Simulation summary

Task: estimate the r²SCAN result for As substituting for Ge (site 4 of 9) in SnGe9Si2 (Cm) (1 in 27) (remark: doubtful).
Answer: substitution energy 0.59 eV

Task: estimate the HSE06 result for Al substituting for Zn (Al_Zn) in Y5AgZn2 (Fmmm, No. 69) (substitution level 1/8).
Answer: substitution energy -0.31 eV

Task: estimate the HSE06 result for Cd substituting for Sb (Cd_Sb) (9-fold site) in BaPd6Sb4 (P-6m2, No. 187) (substitution level 1/12).
Answer: substitution energy 0.55 eV

Q: What does MACE-MPA-0 (machine-learned potential) give for Cu substituting for Ag in La2AgBi (P4/mmm) (1 in 8)?
A: The substitution energy is 0.47 eV.

Q: What does optB88-vdW give for Ni substituting for Pt (Ni_Pt) in CaLaPt4 (F-43m, No. 216) (substitution level 1/16) (remark: doubtful: it includes the strain energy of another functional's geometry)?
A: The substitution energy is 0.81 eV.

Task: estimate the TM result for Ga substituting for B (Ga_B) in BaIr2BP (I4mm, No. 107) (substitution level 1/5) (remark: doubtful: it includes the strain energy of another functional's geometry).
Answer: substitution energy -0.22 eV

Task: estimate the r²SCAN result for Gd substituting for Lu (Gd_Lu) in scheelite lutetium orthovanadate (substitution level 1/4).
Answer: substitution energy 0.05 eV

Q: What does optB88-vdW give for Cd substituting for In in Pt4In (C2/c) (1 in 6) (remark: doubtful: it includes the strain energy of another functional's geometry)?
A: The substitution energy is 0.49 eV.

Q: What does r²SCAN+D3(BJ) give for W substituting for Mo in SnMoO4 (I41md) (1 in 4) (remark: not the ground state; doubtful: it includes the strain energy of another functional's geometry)?
A: The substitution energy is -0.05 eV.

Q: What does rVV10 give for As substituting for Ti (As_Ti) in 1T-titanium disulfide (P-3m1, No. 164) (substitution level 1/9)?
A: The substitution energy is 4.24 eV.

Task: estimate the HSE06 result for Cd substituting for Bi (Cd_Bi) (next to 1 Bi and 3 Pd) in PtPd3Bi8 (R-3, No. 148) (substitution level 1/16).
Answer: substitution energy 0.41 eV

Q: What does r²SCAN+rVV10 give for Sc substituting for Ta (Sc_Ta) in TaIrSi (Pnma, No. 62) (substitution level 1/8)?
A: The substitution energy is -0.88 eV.

Task: estimate the SOGGA11 result for Mg substituting for Ti (Mg_Ti) in C15 TiCo2 (Fd-3m, No. 227) (substitution level 1/8).
Answer: substitution energy 0.82 eV

Q: What does PET-OMat-S (machine-learned potential) give for Co substituting for Ni (Co_Ni) (next to 2 Fe, 2 Mn and 8 Ni) in MnFeNi6 (P4/mmm, No. 123) (substitution level 1/24)?
A: The substitution energy is 0.18 eV.

Task: estimate the PBEsol result for Sn substituting for Sb (Sn_Sb) (site 3 of 5) in In2Ga4AsSb5 (P3m1, No. 156) (substitution level 1/15) (remark: doubtful).
Answer: substitution energy 0.62 eV

Q: What does rVV10 give for Br substituting for Te in Zr3Te2 (I4/mmm) (1 in 10)?
A: The substitution energy is -0.31 eV.